amorphous HfO2 with 6.7 OH per nm², dimethylbis(methylcyclopentadienyl)hafnium adsorbed on a full inhibitor layer of aniline (bound by aniline + OH* → C6H6N* + H2O; 4.2 per nm²), less one molecule per cell,, 1.19 nm² cell by transition-state theory on ωB97M-V//r²SCAN+rVV10 (remark: not checked against measurements; one patch of a glass that a learned potential made; with estimated vibrations) → Arrhenius activation energy for molecular desorption (250 °C) 0.87 eV, log10(k_des/s⁻¹) for molecular desorption at 150 °C 8.0, log10(k_des/s⁻¹) for molecular desorption at 250 °C 10.0, log10(k_des/s⁻¹) for molecular desorption at 350 °C 11.3